{"compound": "MoN", "space_group": "P63/mmc", "system": "(10-10) surface, 9.8 Å film", "method": "PBEsol", "electronic density of states near the Fermi level (within about 0.2 eV) [states/eV per atom]": 0.484}
{"compound": "palladium", "system": "(10-10) surface slab, approximately 14 Å thick, with Ag on the outermost Pd sites", "method": "r2SCAN", "electronic density of states near the Fermi level (within about 0.2 eV) [states/eV per atom]": 1.760}
{"compound": "B2 nickel monoaluminide (110)", "space_group": "Pm-3m, no. 221", "system": "12.2 Å thin film", "method": "PBEsol", "electronic density of states near the Fermi level (within about 0.2 eV) [states/eV per atom]": 0.474}
{"compound": "B2 cobalt aluminide", "method": "PBEsol", "electronic density of states near the Fermi level (within about 0.2 eV) [states/eV per atom]": 0.439, "average Fermi velocity [10⁵ m/s]": 3.139}
{"compound": "NaCl-type lanthanum arsenide", "method": "PBE+D3(BJ)", "remark": "doubtful", "electronic density of states near the Fermi level (within about 0.2 eV) [states/eV per atom]": 0.117}
{"compound": "ZrSnSe2S2", "space_group": "P2/m", "system": "sheet, 2 layers", "method": "LDA", "electronic density of states near the Fermi level (within about 0.2 eV) [states/eV per atom]": 0.189}
{"compound": "CuBiOTe", "space_group": "P4/nmm", "system": "(100) surface, 6.0 Å film", "method": "PBEsol", "remark": "doubtful", "electronic density of states near the Fermi level (within about 0.2 eV) [states/eV per atom]": 0.153}
{"compound": "monoclinic Ni3Ga2Sb2 (001)", "space_group": "C2/m, no. 12", "system": "15.4 Å thin film", "method": "LDA", "electronic density of states near the Fermi level (within about 0.2 eV) [states/eV per atom]": 0.424}
{"compound": "Fe", "space_group": "Fm-3m", "system": "(111) surface, 9.8 Å film", "method": "LDA", "remark": "doubtful", "electronic density of states near the Fermi level (within about 0.2 eV) [states/eV per atom]": 1.824}
{"compound": "TaNbSe8", "space_group": "P422", "system": "(100) surface, 17.7 Å film", "method": "PBEsol", "electronic density of states near the Fermi level (within about 0.2 eV) [states/eV per atom]": 0.282}
{"compound": "WP2", "space_group": "C2/m", "system": "(100) surface, 7.4 Å film", "method": "PBE", "electronic density of states near the Fermi level (within about 0.2 eV) [states/eV per atom]": 0.506}
{"compound": "tetragonal RuNiSi4 (101)", "space_group": "P4/mmm, no. 123", "system": "15.9 Å thin film", "method": "r2SCAN", "remark": "doubtful: the cells may differ in a second way, such as a distortion that only some of them made, so their differences needn't come from the stated change", "electronic density of states near the Fermi level (within about 0.2 eV) [states/eV per atom]": 0.281}
{"compound": "rhombohedral C3Si5 (11-20)", "space_group": "R3m, no. 160", "system": "7.9 Å thin film", "method": "r2SCAN", "electronic density of states near the Fermi level (within about 0.2 eV) [states/eV per atom]": 0.262}
{"compound": "orthorhombic CoPtGeSi (100)", "space_group": "Pmn21, no. 31", "system": "5.2 Å thin film", "method": "r2SCAN", "electronic density of states near the Fermi level (within about 0.2 eV) [states/eV per atom]": 0.565}
{"compound": "nickel monosilicide", "system": "(001) surface slab, approximately 8 Å thick, with Al on the outermost Si sites", "method": "LDA", "electronic density of states near the Fermi level (within about 0.2 eV) [states/eV per atom]": 0.435}
{"compound": "fcc cobalt (001)", "system": "20.8 Å thin film", "method": "PBEsol", "electronic density of states near the Fermi level (within about 0.2 eV) [states/eV per atom]": 1.159, "spin polarisation near the Fermi level [%]": -73.97, "largest on-site spin moment [Bohr magnetons]": 1.802}
{"compound": "orthorhombic ScVSn2 (100)", "space_group": "Pmn21, no. 31", "system": "4.2 Å thin film", "method": "r2SCAN", "electronic density of states near the Fermi level (within about 0.2 eV) [states/eV per atom]": 0.714, "spin polarisation near the Fermi level [%]": 22.27, "largest on-site spin moment [Bohr magnetons]": 2.565}
{"compound": "trigonal HfZrNbN3 (11-20)", "space_group": "P3m1, no. 156", "system": "6.3 Å thin film", "method": "r2SCAN", "electronic density of states near the Fermi level (within about 0.2 eV) [states/eV per atom]": 0.378}
{"compound": "tetragonal Ni2TlS2", "space_group": "I4/mmm, no. 139", "method": "LDA", "electronic density of states near the Fermi level (within about 0.2 eV) [states/eV per atom]": 0.865}
{"compound": "face-centered cubic ruthenium metal (111)", "system": "13.2 Å thin film", "method": "PBEsol", "electronic density of states near the Fermi level (within about 0.2 eV) [states/eV per atom]": 1.327}
{"compound": "orthorhombic TiNbO4 (100)", "space_group": "Cmmm, no. 65", "system": "9.9 Å thin film", "method": "r2SCAN", "electronic density of states near the Fermi level (within about 0.2 eV) [states/eV per atom]": 0.369}
{"compound": "cubic ordered Ca0.25Sr0.75 (111)", "space_group": "Pm-3m, no. 221", "system": "13.6 Å thin film", "method": "PBEsol", "remark": "doubtful", "electronic density of states near the Fermi level (within about 0.2 eV) [states/eV per atom]": 1.248}
{"compound": "monoclinic ordered Hf0.5Ti0.5SSe", "space_group": "P2/m, no. 10", "system": "2D sheet, thickness of 2 layers", "method": "PBEsol", "remark": "doubtful", "electronic density of states near the Fermi level (within about 0.2 eV) [states/eV per atom]": 0.115}
{"compound": "B2 CoFe (110)", "system": "10.1 Å thin film", "method": "LDA", "electronic density of states near the Fermi level (within about 0.2 eV) [states/eV per atom]": 0.777, "spin polarisation near the Fermi level [%]": -57.10, "largest on-site spin moment [Bohr magnetons]": 2.794}
{"compound": "tetragonal InSn (110)", "space_group": "P4/mmm, no. 123", "system": "7.0 Å thin film", "method": "PBEsol", "electronic density of states near the Fermi level (within about 0.2 eV) [states/eV per atom]": 0.467}
{"compound": "monoclinic HgPBr", "space_group": "Cm, no. 8", "system": "2D sheet, layer number N = 1", "method": "PBE+D3(BJ)", "remark": "doubtful", "electronic density of states near the Fermi level (within about 0.2 eV) [states/eV per atom]": 0.061}
{"compound": "monoclinic ordered Zr0.5Ti0.5GeSi (100)", "space_group": "C2, no. 5", "system": "6.6 Å thin film", "method": "LDA", "electronic density of states near the Fermi level (within about 0.2 eV) [states/eV per atom]": 0.573}
{"compound": "monoclinic ordered Hf0.25Ti0.75N (010)", "space_group": "C2/m, no. 12", "system": "6.1 Å thin film", "method": "PBE", "electronic density of states near the Fermi level (within about 0.2 eV) [states/eV per atom]": 0.511}
{"compound": "orthorhombic FeCoB2 (010)", "space_group": "Amm2, no. 38", "system": "4.3 Å thin film", "method": "r2SCAN+rVV10", "electronic density of states near the Fermi level (within about 0.2 eV) [states/eV per atom]": 0.657, "spin polarisation near the Fermi level [%]": -39.70, "largest on-site spin moment [Bohr magnetons]": 2.640}
{"compound": "Sn2S2SeTe", "space_group": "Cm", "system": "sheet, 1 layer", "method": "rVV10", "electronic density of states near the Fermi level (within about 0.2 eV) [states/eV per atom]": 0.244}
{"compound": "MgAl5", "system": "(010) surface slab, film thickness ~7 Å, {110}-oriented with respect to the parent cubic axes, Zn in place of the outermost Al", "method": "PBEsol", "remark": "doubtful", "electronic density of states near the Fermi level (within about 0.2 eV) [states/eV per atom]": 0.282}
{"compound": "tetragonal WSi2", "space_group": "I4/mmm", "method": "PBE", "electronic density of states near the Fermi level (within about 0.2 eV) [states/eV per atom]": 0.083}